First-principles data

LaSrC4 (C2/m) by r²SCAN → nearest neighbours (C–C) 1.27 Å, nearest neighbours (La–C) 2.67 Å, nearest neighbours (Sr–C) 2.73 Å